Relaxed structures from a DFT study of interstitial O near the interface of SiO2 on the polar faces of GaN

They can include metastable forms and reference structures, such as a clean host or a free molecule. Learned potentials proposed many of the starting structures, and made any amorphous part.

A periodic cell (Ga79H6N75O74Si33, charge +2, net moment 2 μB), relaxed in r2SCAN:
267
Lattice="11.4786 0 0 -0.4415 11.4701 0 0.483 -0.349 25.1699" pbc="T T T"
N 2.276 8.871 0.433
N 8.433 7.224 0.512
N 4.567 11.132 0.585
N 9.353 4.206 0.692
N 6.222 4.907 0.738
N 3.197 5.758 0.705
N 0.09 6.504 0.702
N 5.386 8.034 0.674
N 1.86 0.482 0.84
N 0.983 3.495 0.833
N 10.681 9.585 0.821
N 7.696 10.373 0.837
N 10.287 1.21 0.898
N 7.166 1.95 0.886
N 4.08 2.749 0.955
Ga 7.985 5.453 1.248
Ga 1.852 7.083 1.239
Ga 10.226 7.756 1.232
Ga 4.047 9.369 1.193
Ga 3.693 0.907 1.314
Ga 11.094 4.763 1.336
Ga 7.169 8.569 1.305
Ga 1 10.113 1.299
Ga 6.729 0.136 1.352
Ga 8.947 2.455 1.409
Ga 2.734 4.023 1.416
Ga 4.97 6.228 1.352
Ga 0.538 1.731 1.473
Ga 5.85 3.212 1.505
Ga 9.427 10.912 1.476
N 8.026 5.521 3.247
N 1.869 7.069 3.235
N 10.222 7.8 3.238
N 4.062 9.341 3.209
N 6.716 0.148 3.329
N 3.649 0.917 3.313
N 11.117 4.748 3.306
N 4.955 6.282 3.305
N 7.155 8.56 3.268
N 0.991 10.094 3.275
N 0.555 1.707 3.403
N 8.916 2.468 3.373
N 5.834 3.219 3.427
N 2.736 4.005 3.359
N 9.384 10.871 3.414
Ga 1.883 0.406 3.926
Ga 9.344 4.27 3.933
Ga 3.184 5.797 3.925
Ga 0.095 6.544 3.871
Ga 8.473 7.284 3.903
Ga 5.381 8.074 3.898
Ga 2.32 8.835 3.9
Ga 10.711 9.564 3.917
Ga 7.594 10.34 3.93
Ga 4.508 11.105 3.928
Ga 10.258 1.207 3.979
Ga 7.156 1.927 3.975
Ga 4.051 2.705 3.972
Ga 0.97 3.502 3.971
Ga 6.283 5.024 3.956
N 1.864 0.408 5.898
N 10.253 1.207 5.941
N 7.136 1.942 5.928
N 4.044 2.717 5.94
N 0.969 3.486 5.918
N 9.339 4.279 5.899
N 6.272 5.029 5.919
N 3.196 5.789 5.887
N 0.104 6.541 5.861
N 8.47 7.3 5.883
N 5.395 8.073 5.894
N 2.325 8.843 5.881
N 10.709 9.584 5.901
N 7.582 10.348 5.909
N 4.503 11.113 5.915
Ga 6.706 0.163 6.522
Ga 3.616 0.922 6.526
Ga 0.564 1.696 6.522
Ga 8.899 2.49 6.491
Ga 5.822 3.244 6.524
Ga 2.723 4.021 6.527
Ga 11.118 4.755 6.501
Ga 4.949 6.293 6.546
Ga 1.875 7.058 6.491
Ga 10.239 7.791 6.478
Ga 7.158 8.564 6.53
Ga 4.081 9.333 6.548
Ga 1.002 10.105 6.51
Ga 9.36 10.873 6.451
Ga 8.02 5.536 6.564
N 8.874 2.495 8.432
N 1.896 7.067 8.441
N 9.349 10.885 8.431
N 6.711 0.176 8.519
N 3.601 0.924 8.501
N 0.573 1.677 8.505
N 5.809 3.254 8.489
N 2.696 4.035 8.484
N 11.114 4.733 8.462
N 4.957 6.296 8.529
N 10.236 7.801 8.458
N 7.184 8.577 8.545
N 0.989 10.108 8.524
N 8.003 5.546 8.551
N 4.097 9.335 8.553
Ga 10.671 9.597 8.919
Ga 10.224 1.235 8.954
Ga 4.02 2.751 9.044
Ga 0.132 6.533 9.002
Ga 7.606 10.377 9.029
Ga 7.131 1.989 9.098
Ga 0.96 3.473 9.132
Ga 9.341 4.251 9.09
Ga 2.302 8.813 9.134
Ga 4.495 11.155 9.099
Ga 1.871 0.403 9.191
Ga 6.235 5.009 9.208
Ga 3.186 5.793 9.168
Ga 8.509 7.302 9.196
Ga 5.436 8.042 9.172
N 10.172 1.313 10.848
N 3.966 2.78 10.94
N 0.214 6.462 10.876
N 10.404 9.761 10.932
N 9.33 4.249 11.042
N 7.1 1.996 11.068
N 3.21 5.784 11.108
N 2.392 8.807 11.105
O 7.639 10.439 11.068
N 4.485 11.175 11.106
N 0.914 3.392 11.171
N 6.19 4.978 11.235
N 8.526 7.287 11.203
N 5.509 8.072 11.221
N 1.903 0.388 11.305
Ga 4.155 9.346 11.463
Ga 11.119 4.746 11.567
Ga 6.65 0.282 11.732
Ga 3.71 1.091 11.741
Ga 0.418 1.572 11.654
Ga 8.867 2.51 11.677
Ga 5.683 3.162 11.723
Ga 9.321 11.175 11.684
Ga 2.704 4.012 11.791
Ga 7.974 5.448 11.761
Ga 1.876 6.999 11.797
Ga 10.326 7.29 11.889
Ga 7.251 8.545 11.927
N 11.031 9.134 11.851
Ga 4.894 6.272 11.962
Ga 1.341 10.08 12.101
O 10.885 0.272 13.129
O 10.681 5.866 13.113
O 4.923 2.035 13.198
H 2.704 3.923 13.313
H 1.632 7.027 13.304
O 8.925 1.949 13.409
O 6.279 11.244 13.406
O 8.19 5.283 13.54
O 7.593 8.996 13.632
O 4.878 6.415 13.775
O 1.542 9.847 13.829
Si 9.838 0.934 14.273
Si 9.588 5.49 14.293
Si 7.148 10.356 14.427
Si 5.011 2.413 14.824
O 8.521 11.157 14.818
O 6.112 3.623 14.882
O 3.23 8.065 14.928
O 10.091 4.16 15.007
O 3.636 10.634 15.032
Si 4.011 6.662 15.13
Si 2.485 9.489 15.076
O 3.549 2.885 15.326
O 2.906 5.463 15.272
O 9.664 6.787 15.255
O 10.695 1.66 15.415
O 5.528 1.187 15.727
O 1.017 3.544 15.658
O 6.166 10.204 15.703
Si 2.547 4.023 15.923
Si 10.954 3.178 15.958
O 7.466 5.779 16.039
Si 4.829 11.079 16.034
Si 6.837 4.265 16.197
O 1.63 9.524 16.419
O 4.877 6.758 16.527
Si 8.59 6.913 16.461
O 7.946 3.224 16.733
O 8.256 8.493 16.657
O 10.548 9.858 16.875
O 5.674 4.414 17.315
O 10.411 3.282 17.486
O 2.674 4.136 17.499
Si 9.069 9.627 17.52
O 4.34 10.812 17.537
Si 0.526 9.583 17.576
O 8.126 10.932 17.714
Si 5.338 5.914 17.866
O 9.201 6.443 17.878
Si 8.877 3.152 18.076
O 0.531 8.165 18.369
O 0.928 10.811 18.564
O 6.682 6.406 18.673
O 8.654 1.776 18.864
Si 2.798 4.875 18.918
O 4.119 5.826 18.911
Si 8.056 0.286 19.041
O 9.429 9.175 19.036
Si 4.933 -0.174 19.084
O 8.423 4.334 19.092
Si 8.211 5.943 19.073
O 6.468 0.299 19.21
O 1.513 5.808 19.204
O 4.017 1.144 19.313
Si 1.033 7.289 19.642
O 2.952 3.658 19.939
O 4.077 10.032 20.032
Si 1.221 -0.121 20.095
O 1.657 1.424 20.294
Si 3.144 2.105 20.301
O 2.304 8.051 20.282
Si 9.482 10.077 20.395
O 8.184 11.033 20.378
O 8.658 6.596 20.468
O 10.728 11.094 20.526
O 11.288 7.083 20.704
Si 2.907 9.388 20.968
O 1.734 10.496 21.073
Si 9.82 7.334 21.327
O 9.543 8.92 21.503
O 3.953 2.219 21.69
O 5.348 0.058 22.31
O 3.259 8.964 22.504
Si 4.826 1.485 22.811
O 9.678 6.738 22.853
O 5.743 8.963 23.382
O 4.903 4.476 23.495
O 11.062 4.569 23.537
O 2.309 5.05 23.548
O 1.111 7.654 23.495
O 6.033 2.242 23.596
O 9.739 2.229 23.62
O 8.349 4.43 23.625
O 6.965 6.566 23.648
O 1.103 1.208 23.723
Ga 5.588 10.699 23.748
O 7.772 -0.237 23.802
O 4.264 6.919 23.788
O 8.318 8.639 23.823
Si 2.266 8.716 23.778
O 9.899 10.659 23.822
O 3.69 1.015 23.947
Ga 6.589 4.018 23.949
Ga 0.74 5.905 23.899
Si 8.519 7.053 23.937
O 1.593 10.204 23.876
Si 9.773 3.772 24.032
Ga 10.836 0.903 24.081
Si 3.759 5.393 24.07
Si 5.724 7.565 24.066
Si 2.287 0.284 24.242
Si 8.43 10.176 24.23
H 7.615 1.574 25.028
H 1.476 3.095 24.978
H 11.11 9.36 24.974
H 4.651 2.433 25.109

A periodic cell (Ga79H6N75O74Si33), relaxed in r2SCAN:
267
Lattice="11.4786 0 0 -0.4415 11.4701 0 0.483 -0.349 25.1699" pbc="T T T"
N 2.251 8.868 0.405
N 8.419 7.228 0.48
N 4.545 11.126 0.578
N 9.327 4.202 0.675
N 6.204 4.9 0.721
N 3.179 5.751 0.685
N 0.069 6.497 0.686
N 5.372 8.024 0.655
N 1.829 0.47 0.826
N 0.959 3.485 0.824
N 10.657 9.58 0.799
N 7.669 10.364 0.802
N 10.259 1.21 0.888
N 7.142 1.941 0.879
N 4.058 2.744 0.952
Ga 7.965 5.457 1.244
Ga 1.832 7.075 1.234
Ga 10.205 7.752 1.23
Ga 4.026 9.358 1.188
Ga 3.665 0.899 1.318
Ga 11.07 4.754 1.336
Ga 4.95 6.22 1.349
Ga 7.151 8.563 1.299
Ga 0.974 10.101 1.3
Ga 6.708 0.125 1.361
Ga 8.919 2.451 1.416
Ga 2.709 4.017 1.417
Ga 0.511 1.721 1.48
Ga 5.828 3.206 1.509
Ga 9.397 10.905 1.465
N 7.993 5.51 3.233
N 1.839 7.05 3.215
N 10.187 7.783 3.216
N 4.033 9.325 3.19
N 6.687 0.131 3.321
N 3.616 0.902 3.301
N 2.703 3.988 3.35
N 11.082 4.73 3.291
N 4.926 6.266 3.29
N 7.127 8.548 3.25
N 0.958 10.078 3.257
N 0.52 1.69 3.397
N 8.883 2.453 3.367
N 5.804 3.206 3.423
N 9.347 10.857 3.39
Ga 1.851 0.388 3.936
Ga 9.309 4.256 3.941
Ga 3.157 5.779 3.93
Ga 0.058 6.529 3.872
Ga 8.44 7.273 3.914
Ga 5.354 8.057 3.902
Ga 2.288 8.817 3.897
Ga 10.672 9.549 3.916
Ga 4.476 11.089 3.932
Ga 10.221 1.184 3.993
Ga 7.122 1.911 3.99
Ga 4.018 2.687 3.985
Ga 0.936 3.485 3.979
Ga 6.252 5.011 3.971
Ga 7.564 10.322 3.951
N 0.056 6.516 5.837
N 1.823 0.386 5.887
N 10.207 1.174 5.936
N 7.092 1.919 5.928
N 4.005 2.69 5.939
N 0.928 3.462 5.911
N 9.295 4.257 5.891
N 6.231 5.009 5.923
N 3.166 5.759 5.877
N 8.424 7.283 5.876
N 5.361 8.048 5.877
N 2.284 8.815 5.852
N 10.662 9.558 5.865
N 7.545 10.321 5.911
N 4.465 11.094 5.898
Ga 6.666 0.135 6.548
Ga 3.573 0.891 6.549
Ga 0.517 1.668 6.538
Ga 8.859 2.464 6.507
Ga 5.779 3.223 6.548
Ga 2.682 3.993 6.544
Ga 11.075 4.732 6.511
Ga 1.831 7.026 6.478
Ga 10.198 7.778 6.499
Ga 4.042 9.307 6.539
Ga 0.945 10.072 6.511
Ga 9.328 10.831 6.5
Ga 7.981 5.521 6.586
Ga 4.911 6.28 6.577
Ga 7.113 8.54 6.573
N 8.822 2.468 8.43
N 1.846 7.009 8.399
N 10.187 7.768 8.435
N 9.315 10.835 8.446
N 6.659 0.142 8.522
N 3.549 0.885 8.513
N 0.511 1.645 8.499
N 5.756 3.235 8.502
N 2.649 3.993 8.489
N 11.062 4.694 8.452
N 4.054 9.304 8.497
N 0.937 10.061 8.459
N 7.956 5.527 8.552
N 4.912 6.286 8.551
N 7.118 8.547 8.571
Ga 10.161 1.187 8.982
Ga 0.074 6.508 8.997
Ga 7.079 1.957 9.115
Ga 3.97 2.715 9.069
Ga 9.287 4.227 9.107
Ga 2.258 8.774 9.072
Ga 10.647 9.54 9.098
Ga 7.572 10.346 9.08
Ga 4.443 11.089 9.124
Ga 1.786 0.335 9.182
Ga 0.902 3.437 9.154
Ga 6.194 4.996 9.241
Ga 3.135 5.761 9.176
Ga 8.477 7.289 9.238
Ga 5.352 8.051 9.253
N 10.081 1.296 10.861
N 0.139 6.443 10.857
N 10.359 9.708 10.942
N 3.907 2.727 10.977
N 9.262 4.232 11.044
N 2.296 8.735 10.958
N 7.038 1.967 11.065
N 3.161 5.733 11.112
O 7.528 10.427 11.064
N 4.41 11.112 11.115
N 1.793 0.311 11.247
N 0.847 3.372 11.172
N 8.474 7.267 11.225
N 6.151 4.961 11.258
N 5.378 8.107 11.293
Ga 3.571 0.981 11.584
Ga 11.046 4.758 11.558
Ga 9.416 11.07 11.641
Ga 6.584 0.236 11.71
Ga 0.344 1.546 11.668
Ga 8.806 2.482 11.678
Ga 1.8 6.991 11.727
Ga 3.917 9.34 11.727
Ga 5.64 3.136 11.758
Ga 2.635 3.977 11.807
Ga 7.948 5.456 11.799
Ga 10.338 7.435 11.923
Ga 7.196 8.559 11.905
Ga 4.846 6.273 11.955
Ga 1.153 9.919 12.009
N 10.954 9.152 12.227
O 10.961 0.457 13.128
O 10.684 5.852 13.104
O 5.04 2.156 13.271
H 2.623 3.895 13.335
H 1.689 7.054 13.262
O 2.527 9.779 13.338
O 6.69 -0.145 13.428
O 8.945 2.105 13.457
O 8.198 5.286 13.587
O 7.507 9.022 13.625
O 4.872 6.396 13.787
Si 9.861 1.039 14.242
Si 9.617 5.517 14.292
Si 7.168 10.418 14.379
O 8.572 11.202 14.707
Si 5.109 2.486 14.866
O 6.176 3.713 15.003
Si 2.718 9.522 14.965
O 10.138 4.247 15.111
Si 4.095 6.631 15.181
O 9.686 6.836 15.245
O 3.409 8.095 15.155
O 2.929 5.494 15.334
O 3.691 10.751 15.286
O 3.626 2.916 15.367
O 10.672 1.712 15.464
O 1.075 3.539 15.705
O 6.276 10.292 15.73
O 5.64 1.286 15.816
Si 2.603 4.029 15.943
O 1.425 9.59 15.943
Si 10.998 3.216 15.994
O 7.547 5.782 16.14
Si 4.981 11.181 16.137
Si 6.94 4.267 16.309
Si 8.657 6.946 16.477
O 4.996 6.657 16.561
O 8.275 8.518 16.679
O 8.058 3.217 16.813
O 10.538 9.931 16.89
Si 0.595 9.62 17.343
O 2.779 4.125 17.524
O 5.829 4.379 17.491
Si 9.073 9.653 17.538
O 10.526 3.317 17.554
O 4.606 10.872 17.664
O 8.158 10.974 17.794
Si 5.446 5.895 17.939
O 9.294 6.502 17.9
Si 9.001 3.186 18.143
O 0.678 8.212 18.18
O 1.152 10.805 18.333
O 6.769 6.447 18.745
Si 2.874 4.905 18.916
O 8.801 1.821 18.964
O 4.202 5.844 18.961
O 9.421 9.132 19.037
Si 8.179 0.344 19.144
O 8.544 4.389 19.14
O 1.587 5.859 19.123
Si 8.311 5.996 19.097
Si 5.099 -0.114 19.2
O 6.607 0.403 19.424
O 4.153 1.193 19.366
Si 1.112 7.356 19.508
Si 1.361 -0.117 19.861
O 3 3.709 19.973
O 1.722 1.445 20.088
O 4.216 10.057 20.091
O 2.377 8.114 20.169
O 10.865 11.072 20.242
Si 3.191 2.142 20.276
Si 9.608 10.076 20.349
O 8.748 6.66 20.492
O 8.342 11.062 20.451
O 11.369 7.152 20.584
Si 2.974 9.416 20.926
O 1.822 10.551 20.932
Si 9.94 7.382 21.315
O 9.745 8.979 21.508
O 3.886 2.217 21.727
O 5.312 0.062 22.326
O 3.232 8.957 22.468
Si 4.793 1.49 22.826
O 9.747 6.778 22.843
O 5.726 8.968 23.374
O 4.895 4.481 23.473
O 11.05 4.564 23.522
O 2.299 5.062 23.524
O 1.095 7.651 23.464
O 6.013 2.247 23.587
O 9.723 2.235 23.593
O 8.337 4.436 23.594
O 6.978 6.586 23.612
O 1.083 1.212 23.708
O 7.752 -0.232 23.77
O 4.265 6.916 23.764
Si 2.245 8.719 23.753
O 8.328 8.655 23.752
O 1.58 10.213 23.826
Ga 5.568 10.704 23.761
O 9.881 10.679 23.802
Ga 6.577 4.021 23.947
Ga 0.725 5.903 23.899
Si 8.537 7.071 23.899
O 3.666 1.021 23.965
Si 9.755 3.775 24.021
Ga 10.816 0.917 24.087
Si 3.749 5.394 24.056
Si 5.724 7.564 24.051
Si 2.26 0.284 24.238
Si 8.413 10.184 24.201
H 7.59 1.564 25.022
H 1.453 3.081 24.97
H 11.087 9.354 24.953
H 4.628 2.43 25.109

A periodic cell (Ga79H6N75O74Si33, charge +2), relaxed in r2SCAN:
267
Lattice="11.4786 0 0 -0.4415 11.4701 0 0.483 -0.349 25.1699" pbc="T T T"
N 2.267 8.867 0.437
N 8.423 7.22 0.513
N 4.557 11.125 0.588
N 9.343 4.201 0.69
N 6.211 4.902 0.738
N 3.188 5.754 0.704
N 0.081 6.5 0.7
N 5.376 8.029 0.676
N 1.851 0.476 0.841
N 0.974 3.489 0.832
N 10.671 9.58 0.823
N 7.686 10.368 0.838
N 10.278 1.206 0.899
N 7.155 1.944 0.887
N 4.069 2.743 0.957
Ga 7.975 5.448 1.245
Ga 1.844 7.079 1.238
Ga 10.216 7.751 1.232
Ga 4.037 9.364 1.198
Ga 3.683 0.9 1.316
Ga 11.085 4.757 1.331
Ga 7.158 8.565 1.305
Ga 0.99 10.108 1.302
Ga 6.719 0.13 1.355
Ga 8.936 2.449 1.407
Ga 2.725 4.019 1.416
Ga 4.96 6.223 1.354
Ga 0.529 1.725 1.474
Ga 5.839 3.206 1.505
Ga 9.417 10.908 1.476
N 8.012 5.516 3.243
N 1.859 7.067 3.234
N 10.209 7.794 3.237
N 4.048 9.338 3.214
N 6.702 0.142 3.331
N 3.636 0.911 3.317
N 11.106 4.741 3.301
N 4.944 6.28 3.306
N 7.141 8.557 3.268
N 0.977 10.088 3.277
N 0.545 1.701 3.405
N 8.903 2.462 3.372
N 5.821 3.214 3.428
N 2.726 4.001 3.358
N 9.371 10.867 3.415
Ga 1.872 0.398 3.93
Ga 9.332 4.266 3.926
Ga 3.174 5.793 3.925
Ga 0.085 6.538 3.864
Ga 8.457 7.28 3.897
Ga 5.367 8.071 3.902
Ga 2.307 8.832 3.904
Ga 10.697 9.559 3.917
Ga 7.58 10.336 3.932
Ga 4.495 11.1 3.935
Ga 10.246 1.204 3.977
Ga 7.142 1.922 3.975
Ga 4.038 2.699 3.975
Ga 0.961 3.498 3.967
Ga 6.27 5.019 3.955
N 1.85 0.396 5.905
N 10.242 1.207 5.939
N 7.12 1.937 5.927
N 4.03 2.71 5.942
N 0.961 3.481 5.912
N 9.325 4.277 5.89
N 6.255 5.024 5.917
N 3.185 5.788 5.886
N 0.096 6.532 5.851
N 8.447 7.296 5.875
N 5.377 8.075 5.9
N 2.305 8.845 5.888
N 10.689 9.576 5.904
N 7.568 10.346 5.911
N 4.488 11.108 5.924
Ga 9.344 10.874 6.447
Ga 6.691 0.16 6.529
Ga 3.6 0.916 6.536
Ga 0.557 1.693 6.519
Ga 8.883 2.489 6.484
Ga 5.807 3.239 6.525
Ga 2.714 4.019 6.527
Ga 11.106 4.745 6.49
Ga 4.938 6.293 6.549
Ga 1.865 7.057 6.49
Ga 10.221 7.772 6.456
Ga 7.143 8.562 6.534
Ga 0.976 10.097 6.521
Ga 8.004 5.531 6.559
Ga 4.06 9.331 6.562
N 8.857 2.496 8.421
N 11.103 4.718 8.445
N 1.888 7.073 8.438
N 10.212 7.76 8.427
N 9.334 10.895 8.431
N 6.696 0.172 8.527
N 3.579 0.916 8.512
N 0.573 1.679 8.498
N 5.795 3.251 8.489
N 2.692 4.04 8.483
N 7.986 5.54 8.541
N 4.95 6.302 8.531
N 7.169 8.581 8.55
N 4.063 9.335 8.572
N 0.93 10.096 8.556
Ga 10.223 1.254 8.939
Ga 10.598 9.55 8.886
Ga 4.006 2.749 9.048
Ga 0.127 6.514 8.977
Ga 7.597 10.38 9.04
Ga 7.119 1.989 9.098
Ga 0.957 3.476 9.126
Ga 9.328 4.251 9.081
Ga 4.48 11.155 9.114
Ga 1.847 0.395 9.209
Ga 6.224 5.008 9.207
Ga 3.179 5.8 9.169
Ga 8.489 7.293 9.193
Ga 5.417 8.05 9.184
Ga 2.264 8.816 9.165
N 10.193 1.404 10.825
N 0.236 6.438 10.841
N 3.966 2.788 10.944
N 10.345 9.713 10.918
N 9.323 4.269 11.029
N 7.098 2.002 11.067
N 3.217 5.806 11.108
N 2.324 8.843 11.149
O 7.711 10.462 11.076
N 4.49 11.18 11.118
N 0.933 3.418 11.162
N 6.192 4.986 11.232
N 8.529 7.288 11.191
N 5.494 8.1 11.229
N 1.899 0.405 11.323
Ga 11.116 4.748 11.55
Ga 4.114 9.36 11.488
Ga 9.408 11.249 11.614
Ga 6.665 0.288 11.741
Ga 3.714 1.099 11.746
Ga 0.441 1.62 11.655
Ga 8.86 2.538 11.674
Ga 5.684 3.172 11.725
Ga 2.713 4.033 11.792
Ga 7.976 5.465 11.76
Ga 1.865 7.001 11.802
Ga 10.361 7.296 11.832
N 10.992 9.157 11.847
Ga 7.264 8.556 11.924
Ga 4.903 6.286 11.96
Ga 1.26 10.133 12.192
O 10.933 0.321 13.098
O 10.687 5.873 13.083
O 4.934 2.039 13.2
H 2.715 3.939 13.314
H 1.611 7.008 13.307
O 8.928 1.944 13.395
O 6.285 11.227 13.406
O 8.2 5.28 13.537
O 7.577 8.967 13.642
O 4.9 6.391 13.774
O 1.539 9.865 13.9
Si 9.858 0.939 14.25
Si 9.607 5.497 14.273
Si 7.171 10.345 14.421
Si 5.027 2.42 14.825
O 8.565 11.135 14.769
O 6.129 3.629 14.874
O 3.265 8.067 14.894
O 10.115 4.163 14.982
O 3.672 10.628 15.047
Si 4.033 6.66 15.123
Si 2.522 9.485 15.104
O 9.687 6.786 15.245
O 3.569 2.895 15.333
O 2.918 5.472 15.275
O 10.701 1.663 15.402
O 1.035 3.539 15.645
O 5.548 1.196 15.73
O 6.21 10.226 15.717
Si 10.968 3.182 15.941
Si 2.559 4.03 15.922
O 7.482 5.791 16.034
Si 4.864 11.087 16.043
Si 6.855 4.276 16.187
O 4.896 6.768 16.52
Si 8.615 6.918 16.452
O 1.7 9.48 16.469
O 7.964 3.235 16.722
O 8.293 8.501 16.65
O 10.596 9.845 16.874
O 5.69 4.423 17.305
O 10.428 3.291 17.47
O 2.668 4.151 17.499
Si 9.112 9.628 17.516
O 4.371 10.815 17.544
Si 0.565 9.564 17.594
O 8.178 10.941 17.707
Si 5.357 5.923 17.858
O 9.221 6.447 17.87
Si 8.896 3.16 18.063
O 0.543 8.151 18.394
O 0.959 10.799 18.576
O 6.7 6.413 18.666
O 8.674 1.784 18.853
Si 2.821 4.88 18.92
O 4.137 5.837 18.9
Si 8.093 0.288 19.032
O 9.462 9.178 19.036
Si 4.967 -0.182 19.093
O 8.442 4.339 19.083
Si 8.229 5.949 19.065
O 6.506 0.285 19.209
O 1.539 5.804 19.241
O 4.054 1.136 19.332
Si 1.051 7.284 19.669
O 3.003 3.657 19.929
O 4.109 10.021 20.039
Si 1.252 -0.116 20.098
O 1.676 1.436 20.273
Si 3.169 2.104 20.299
O 2.312 8.063 20.305
Si 9.512 10.077 20.397
O 8.224 11.043 20.372
O 8.673 6.599 20.462
O 10.765 11.085 20.54
O 11.303 7.073 20.727
Si 2.932 9.398 20.981
O 1.779 10.526 21.085
Si 9.829 7.332 21.332
O 9.557 8.919 21.504
O 3.948 2.218 21.705
O 5.348 0.054 22.311
O 3.267 8.974 22.522
Si 4.822 1.477 22.818
O 9.673 6.734 22.856
O 5.745 8.957 23.384
O 4.897 4.472 23.494
O 11.055 4.564 23.538
O 2.302 5.043 23.548
O 1.114 7.647 23.492
O 6.026 2.236 23.606
O 9.733 2.224 23.619
O 8.34 4.424 23.624
O 6.959 6.562 23.65
O 1.098 1.204 23.724
O 7.763 -0.24 23.804
O 4.257 6.915 23.788
O 8.315 8.637 23.82
Si 2.262 8.713 23.783
Ga 5.58 10.692 23.751
O 9.892 10.656 23.824
Ga 0.734 5.9 23.896
Si 8.512 7.051 23.937
O 1.576 10.196 23.88
O 3.687 0.998 23.951
Si 9.764 3.767 24.03
Ga 6.581 4.013 23.95
Ga 10.83 0.9 24.081
Si 3.752 5.388 24.07
Si 5.717 7.56 24.067
Si 2.279 0.276 24.244
Si 8.422 10.173 24.23
H 7.602 1.567 25.03
H 1.47 3.088 24.978
H 11.1 9.358 24.975
H 4.641 2.427 25.112
